* Rh7Zn in Fm-3m: GFN1-xTB (tight binding) atomic volume 14.1 Å3/atom
* ErAlSi$_2$ in P$\bar{3}$m1, no. 164: PET-OMat-S (machine-learned potential) formation enthalpy -0.41 eV atom⁻¹
* C$_{17}$H$_{22}$O$_5$S in P1, no. 1: LDA (remark: doubtful) hole conductivity effective mass (directional harmonic mean) 6.679 m_e
* Ru$_2$PtNiAl$_4$ in P4mm, no. 99: GGA-PBEsol atomic volume 13.1 Å3/atom